| Compound | Case | Theory | Remark | Core-level Ge 3d5/2 binding energy (from the vacuum level of the adsorbate-free surface, calibrated to one measured line) [eV] | Core-level Ge 3d5/2 binding-energy shift (relative to the substrate's own line) [eV] |
|---|---|---|---|---|---|
| p(2×2) asymmetric-dimer reconstruction of clean Ge(100) | surface Ge atom (bonded to 3 Ge, and to C of the adsorbate; 0.6 Å below the adsorbate-free surface's top heavy atom; one of 2 alike) beside intact adsorbed Ru(EtCp)2, adsorbed at a surface density of 0.78 × 10¹⁴ per cm² | HSE06 ΔSCF on r2SCAN+rVV10 geometries | its lab check passed, but had no case like this; partly dissociated, with a bond stretched by over 18%; a 3p hole stands in for the 3d one | 33.86 | 0.04 |